DFT results

Q: What does PET-OMat-S (machine-learned potential) give for CoSc5 (C2/m, no. 12) (ε_biax = -1% in the (001) plane)?
A: The E_strained − E_unstrained is 1.567 meV/atom and the average in-plane stress (tensile positive) is -1.179 GPa.

Task: estimate the PET-OMat-S (machine-learned potential) result for Mo2Co5Rh (Amm2) (+2% biaxial strain in the (010) plane).
Answer: E_strained − E_unstrained 12.50 meV/atom and average in-plane stress (tensile positive) 8.089 GPa

Task: estimate the r²SCAN result for O7SSn4 (R3, no. 146) (applied [0001]–[1-100] shear of +3%).
Answer: E_strained − E_unstrained 2.932 meV/atom and shear stress 2.597 GPa

Q: What does PET-OMAD-S (machine-learned potential) give for Ag2HgSiS3Te (Cm) (-1% biaxial strain in the (010) plane)?
A: The E_strained − E_unstrained is 1.221 meV/atom and the average in-plane stress (tensile positive) is -0.852 GPa.

Q: What does PBEsol give for HgPb2Sn3Te6 (C2/m, no. 12) (-2.4% strain along the [010] axis, no transverse cell relaxation) (remark: doubtful)?
A: The E_strained − E_unstrained is 5.063 meV/atom.

Task: estimate the PET-OMat-S (machine-learned potential) result for Co3FeTi12 (C2/m, no. 12) (ε_biax = -2% in the (001) plane).
Answer: E_strained − E_unstrained 7.821 meV/atom and average in-plane stress (tensile positive) -4.231 GPa

Task: estimate the PET-OMat-S (machine-learned potential) result for NaZn4As3 (R-3m) (+1.6% uniaxial strain along [11-20], other dimensions held).
Answer: E_strained − E_unstrained 1.457 meV/atom and uniaxial stress σ (positive in tension) 1.367 GPa

Task: estimate the PET-OMat-S (machine-learned potential) result for Fe3Pd5 (P4/mmm, no. 123) (-2.4% strain along the [100] axis, no transverse cell relaxation).
Answer: E_strained − E_unstrained 10.76 meV/atom and uniaxial stress σ (positive in tension) -7.349 GPa

Task: estimate the r²SCAN result for BaLaO6SrTa (Cm, no. 8) (-1.5% strain applied along the [001] axis).
Answer: E_strained − E_unstrained 1.976 meV/atom and uniaxial stress σ (positive in tension) -2.572 GPa

Task: estimate the PBEsol result for BaYb2NiO5 (Immm) (+1.5% uniaxial strain along [001], other dimensions held) (remark: doubtful).
Answer: E_strained − E_unstrained 2.237 meV/atom and uniaxial stress σ (positive in tension) 3.830 GPa

Task: estimate the r²SCAN result for tetragonal LaVO4 (I41/amd) (+1.5% biaxial strain in the (001) plane).
Answer: E_strained − E_unstrained 3.545 meV/atom and average in-plane stress (tensile positive) 2.662 GPa

Q: What does MACE-MPA-0 (machine-learned potential) give for Ge3PbSi4Y6 (P1, no. 1) (ε_biax = -1.5% in the (001) plane)?
A: The E_strained − E_unstrained is 4.561 meV/atom and the average in-plane stress (tensile positive) is -2.210 GPa.